compound, symmetry, functional, result
NbNi6Al, P-6m2, SevenNet-l3i5 (machine-learned potential), "elastic constant C44 45.88 GPa; ν (Hill average) 0.377; aggregate compressional wave velocity VP 6.001 km/s; speed of sound (shear waves, polycrystal) 2.667 km/s; elastic Debye temperature θD 393.2 K"
InB4NAs4, R3m, r²SCAN, formation energy from the elements -0.13 eV/atom
Rb2ZnGeS4, I-42m, PET-OMAD-S (machine-learned potential), mean atomic volume 24.3 Å³/atom
gallium aluminum arsenide (Ga6AlAs7), I-4m2, r²SCAN, lattice constant a 4.012 Å; unit-cell parameter c 39.60 Å; mass per unit volume 5.051 g/cm³; average distance from each atom to its closest neighbor 2.454 Å